Formula  Symmetry  Functional  Superconducting Tc within the isotropic approximation to Eliashberg theory [K]
TaH2  Fm-3m  isotropic Eliashberg theory in PBEsol  4.6
fcc niobium dihydride  -  isotropic Eliashberg theory in PBEsol  0.4
TiIn  #123  isotropic Eliashberg theory in PBEsol  0.0
A15 trichromium silicide  -  isotropic Eliashberg theory in PBEsol  0.2
CaBeGe  #187  isotropic Eliashberg theory in PBEsol  0.4